Simulation summary

HSE predicts that the neutral V$_{Ni}$ defect (site 3 of 3) in AgAl$_8$Ni$_6$Pt in Cmmm (32-atom supercell) has a density of states within about 0.4 eV of the Fermi level of 0.275 states/eV per atom.
WC gives the Ga$_{Ge}$ defect (site 2 of 3) in Ge$_4$NiPt$_3$Y$_2$ in C222 (site fraction 1/12) a density of states within about 0.4 eV of the Fermi level of 0.545 states/eV per atom.
optB88-vdW gives the neutral V$_{Ti}$ defect (site 2 of 2) in AlNTi$_2$ in R3m (28-atom supercell) a density of states within about 0.4 eV of the Fermi level of 0.487 states/eV per atom.
LDA predicts that the Au$_{Ru}$ defect (next to 6 Ru and 8 Zr) in InRu$_3$Zr$_2$ in P4/mmm (site fraction 1/12) has a density of states within about 0.4 eV of the Fermi level of 0.376 states/eV per atom.
HSEsol predicts that AlCCr$_2$ MAX phase in P6$_3$/mmc has a density of states within about 0.4 eV of the Fermi level of 0.378 states/eV per atom.
r²SCAN predicts that the Sr$_{W}$ defect in hexagonal NW in P-6m2 (site fraction 1/18) has a density of states within about 0.4 eV of the Fermi level of 0.358 states/eV per atom.
GGA-PBEsol gives GeNbSiTa$_2$Zr in Imm2 a density of states within about 0.4 eV of the Fermi level of 0.464 states/eV per atom and an energy of mixing from ZrNbTa2Ge2 and ZrNbTa2Si2 in the P4mm structure of 0.658 meV/atom.
r²SCAN gives the Ti$_{Hf}$ defect in Be$_2$Hf in P6/mmm (site fraction 1/12) a density of states within about 0.4 eV of the Fermi level of 0.520 states/eV per atom.